r2SCAN run on InScY₂ (P4/mmm) finished: C_abs/V of a small sphere in water (400–700 nm) = 25 μm²/μm³, C_abs/V of a small sphere in water (700–1350 nm) = 5.1 μm²/μm³
r2SCAN+rVV10 shifted to the HSE06 gap run on C₁₈H₁₀F₆ (P1̄) finished: photon energy at which the direct absorption coefficient reaches 10 μm⁻¹ = 1.99 eV, maximum theoretical PV efficiency for a 0.5-micrometer-thick absorber (direct absorption only) = 23.6 %
r2SCAN run on HfIrTi₂ (Immm) finished: N(E_F) = 0.70 per eV per atom
r2SCAN run on Mn₃RuTi₂ (P6₃/mmc) finished: ΔH_f = -0.23 eV per atom
r2SCAN run on BaBiO₄Sr (I4mm) finished: O 2p electron count per atom (filled states) = 5.1, O 2p-band center vs. E_F (occupied states) = -3.43 eV
r2SCAN run on Mg4Pd2InAl (P-6m2) finished: CIELAB lightness L* = 81, a* = 3, CIE 1976 b* coordinate = 7, C* = 7
r2SCAN run on Ag₈Al₄Ga (Amm2) finished: imaginary part of the dielectric constant due to interband transitions at 0.5 eV = 141, imaginary part of the dielectric constant due to interband transitions at 0.75 eV = 68, imaginary part of the dielectric constant due to interband transitions at 1 eV = 38, imaginary part of the dielectric constant due to interband transitions at 1.25 eV = 26, imaginary part of the dielectric constant due to interband transitions at 1.5 eV = 21, imaginary part of the dielectric constant due to interband transitions at 2 eV = 19
r2SCAN+U run on Bi2CoGaO6 (Cm) finished: net spin moment = 0.00 μB/atom
r2SCAN run on AlAu₃Pd (C2/m) finished: Pd 4d electron count per atom (filled states) = 9.4, Pd 4d-band center vs. E_F (occupied states) = -2.94 eV, Au 5d electron count per atom (filled states) = 9.7, Au 5d-band center vs. E_F (occupied states) = -4.76 eV, Al 3p electron count per atom (filled states) = 2.4, Al 3p-band center vs. E_F (occupied states) = -4.72 eV
r2SCAN+rVV10 run on RbCaPSe4 (P21/m) finished: average Bader volume of Rb = 28.7 Å3, average Bader volume of Ca = 14.4 Å3, average Bader volume of P = 14.3 Å3, average Bader volume of Se = 36.2 Å3
r2SCAN shifted to the HSE06 gap run on F₅Rb₂Rh (P4/mmm) finished: index of refraction at 589 nm for light polarized perpendicular to the c-axis = 1.53, n_c(589 nm) = 1.48
r2SCAN run on O₆OsRa₂Y (Fm3̄m) finished: E above hull = 0.0 meV atom⁻¹, E_coh = 5.93 eV per atom, crystal density = 9.09 g/cm3, formation enthalpy with spin-orbit coupling = -2.704 eV per atom
r2SCAN run on Sc3Zn4Ga2 (C2/m) finished: C11 = 180 GPa, C12 = 48.7 GPa, C13 = 40.7 GPa, C22 = 203 GPa, C23 = 46.9 GPa, C33 = 166 GPa
r2SCAN run on PaCo2Ir (P4/mmm) finished: Pa 6d electron count per atom (filled states) = 3.5, Pa 6d-band center vs. E_F (occupied states) = -3.52 eV, Pa 5f electron count per atom (filled states) = 1.8, Pa 5f-band center vs. E_F (occupied states) = -1.89 eV, Co 3d electron count per atom (filled states) = 7.8, Co 3d-band center vs. E_F (occupied states) = -1.82 eV
r2SCAN run on Cu₈GaZn₂ (Immm) finished: width of the energy range where the principal components of Re ε differ in sign = 0.00 eV, mean interband ε″ (800–2500 nm) = 26
r2SCAN+rVV10 run on Cl₆NaPtRb (P312) finished: electron band mass = 6.70 m₀
r2SCAN run on Nb₅Ta₇ (Immm) finished: real permittivity ε′ at 633 nm = -3.1, imaginary permittivity ε″ at 633 nm = 9.3
r2SCAN run on InO₈RbW₂ (P3̄m1) finished: shear modulus G = 18.3 GPa, elastic modulus = 46.2 GPa, Poisson's coefficient ν = 0.26, crystal density = 5.10 g/cm3, bulk modulus = 26.5 GPa, universal anisotropy = 1.2
r2SCAN run on In₅Th₃ (Cmcm) finished: shortest In–In distance = 2.99 angstrom, nearest-neighbour bond length d(Th–In) = 3.17 angstrom
r2SCAN run on CGeO₇Y₂ (P1̄) finished: bulk elastic modulus = 131 GPa
r2SCAN+U run on O₈S₂TlV (R3̄) finished: net spin moment = 0.17 μB/atom
r2SCAN run on Mg2RhH5 (P4/nmm) finished: E above hull = 0.0 meV atom⁻¹, E_coh = 2.95 eV per atom, crystal density = 3.65 g/cm3
r2SCAN run on CaGe(BO3)2 (C2/c) finished: calculated electronic band gap = 5.27 eV
r2SCAN+rVV10 run on Rb2Nd2HfS6 (C2/m) finished: m_e* along b = 0.41 m₀, effective mass m_n* for electrons 14° away from [101] = 0.92 m₀, effective mass m_n* for electrons 5° away from [101̄] = 2.1 m₀